Computed values

Pd$_{2}$Si (P31m, #157), point defect V$_\text{Si}^{0}$ (site 2 of 2), 27 atoms/cell; DFT (PBE); density of states N(E) averaged over approximately E$_{F}$ ± 0.4 eV 0.338 states/eV per atom
C$_{4}$GeSi$_{4}$Sn (Cm, #8), point defect P$_\text{Si}$ (site 1 of 4), 1/12 substitution; optB86b-vdW (remark: doubtful); density of states N(E) averaged over approximately E$_{F}$ ± 0.4 eV 0.135 states/eV per atom
Ge3Si2C (P3m1), Al substituting for Ge (site 2 of 3), 8.33% Al; DFT (PBE); density of states N(E) averaged over approximately E$_{F}$ ± 0.4 eV 0.131 states/eV per atom
CaF2-type CoSi$_{2}$, point defect V$_\text{Si}^{0}$, 24 atoms/cell; DFT (PBE); density of states N(E) averaged over approximately E$_{F}$ ± 0.4 eV 0.452 states/eV per atom